Calculated properties

Q: What does r2SCAN meta-GGA give for Pb2SnSeTe2 (Imm2) (+0.8% biaxial strain in the (010) plane)?
A: The calculated lowest direct band-gap energy E_dir is 0.489 eV.

Task: estimate the vdW-DF2 result for monoclinic ordered Sn0.5Ge0.5O2 (P21/c) (+1% biaxial strain in the (001) plane, other dimensions held) (remark: doubtful: the gap is so narrow that the bands may be crossed or inverted).
Answer: calculated lowest direct band-gap energy E_dir 0.588 eV

Task: estimate the HSE06@PBE result for orthorhombic PbGeSiN4 (I212121).
Answer: calculated lowest direct band-gap energy E_dir 1.775 eV

Task: estimate the r2SCAN meta-GGA result for cubic BaTiO3 (Pm-3m) (-3% biaxial strain in the (001) plane).
Answer: calculated lowest direct band-gap energy E_dir 2.253 eV
Measurements on unstrained BaTiO3 (Pm-3m) find a band gap of 3.41 eV (thermal gap from high-temperature equilibrium conductivity (above 600 C), conductivity minimum vs PO2).

Task: estimate the B3LYP result for rhombohedral RbLiIBr (R3m).
Answer: calculated lowest direct band-gap energy E_dir 5.021 eV

Q: What does HSEsol give for trigonal Sc2CCl2 (P-3m1) (on the lattice of Ti2CCl2)?
A: The calculated lowest direct band-gap energy E_dir is 1.554 eV.

Q: What does PBE0 give for tetragonal WO3 (P4/ncc)?
A: The calculated lowest direct band-gap energy E_dir is 3.035 eV.
In the lab, WO3 (P21/c) shows a smallest direct gap of 3.5 eV (direct optical gap, photoelectrochemical).

Q: What does SCAN give for tetragonal MgLaYO4 (I4mm)?
A: The calculated lowest direct band-gap energy E_dir is 3.311 eV.